Computed values

amorphous SiO$_2$ (densified), one CO2 molecule, site of lowest insertion energy in one supercell, nearest atom of the unperturbed glass 3.02 Å from its center, tightest contact O–O 2.68 Å, thermal motion neglected by r2SCAN+rVV10 (remark: the glass is a bond-switching model) -> largest harmonic wavenumber of the guest species with the host immobilized 2440 cm⁻¹, ω$_{harm}$ of the guest (2nd highest mode, fixed host) 1370 cm⁻¹, harmonic vibrational frequency of the guest's 3rd highest mode with the glass atoms frozen 620 cm⁻¹, harmonic wavenumber ν̃ of the 4th highest guest mode in a rigid glass matrix 620 cm⁻¹, harmonic wavenumber ν̃ of the 5th highest guest mode in a rigid glass matrix 170 cm⁻¹, harmonic wavenumber ν̃ of the 6th highest guest mode in a rigid glass matrix 160 cm⁻¹